Within HSE06, orthorhombic O4 Se1 Si1 [Pnma] is found to have a calculated E_gap of 5.80 eV.

Within r2SCAN, tetragonal ordered MgSn₀.₅Ge₀.₅P₂ [I-4] is found to have a calculated lowest direct bandgap of 1.90 eV.

The (10-10) surface of WB [P-6m2] was studied in r2SCAN, where its γ_surf equals 1.27 J/m2.

The (10-11) surface of Ti3Ru3As2P [P-62m] was studied in r2SCAN+rVV10, where its γ_surf equals 2.00 J/m2.

Within r2SCAN+rVV10, tetragonal Ag2 Ge1 Mg1 Te4 [I-4] (temperature: 900, phases: crystal) is found to have a DFT-MD volume of the crystalline solid at 900 K of 31.89 Å^3/atom.

The (11-20) face of rhombohedral Cu2 I2 Sb1 [R3m] was studied in r2SCAN+rVV10, where its γ_surf equals 0.36 J/m2.

orthorhombic N4 Sc3 Ti1 [Cmmm] was studied in r2SCAN, where its rms Fermi velocity equals 7.36 10⁵ m/s, its a-axis plasma frequency equals 4.71 eV, its ω_p,b equals 4.68 eV and its intraband plasma frequency for c-axis polarisation equals 4.89 eV.

trigonal Ca1 N2 Zn2 [P-3m1] was studied in r2SCAN, where its mean atomic volume equals 12.2 Å^3/atom.

The (01-12) face of rhombohedral Ca2 Rh3 Sb1 [R-3m] was studied in r2SCAN, where its γ_surf equals 1.27 J/m2.

Within r2SCAN, triclinic Ag4 Ca3 I10 [P-1] is found to have a formation enthalpy of -1.11 eV per atom.

orthorhombic Cr1 N1 O1 V1 [Pmm2] was studied in HSE06, where its calculated lowest direct bandgap equals 0.76 eV.

monoclinic O6 Sb1 Ta1 Ti1 [C2] was studied in HSE06, where its calculated lowest direct bandgap equals 3.67 eV.